Calculated properties

Compound & System & Functional & Remark & Result \\
\hline
clean strained Si(001)-(2×1), ε_∥ = −1.5% & neutral Sb atom on Si's site, surface supercell of 2.29 nm² & rev-vdW-DF2//r2SCAN+rVV10 & r2SCAN+rVV10 missed its lab check; may include the trapping of the dopant's carrier; the reference's carrier lies at the surface, so it depends on that one's depth & segregation energy to the 2nd atomic layer from the 9th (negative = energetically favored) -0.50 eV \\
(2×1) phase of H-covered Ge(001) & neutral S atom on Ge's site, surface supercell of 1.28 nm² & HSE06-D3(BJ)//r2SCAN+rVV10 & r2SCAN+rVV10 missed its lab check & segregation energy to the 2nd atomic layer from the 9th (negative = energetically favored) -0.66 eV; segregation energy from the ninth to the fourth atomic layer (between the dimer rows), negative if favourable -0.28 eV; segregation energy to the 4th atomic layer from the 9th, under a dimer row (negative = energetically favored) 0.01 eV; segregation energy from the ninth to the sixth atomic layer, negative if favourable 0.00 eV \\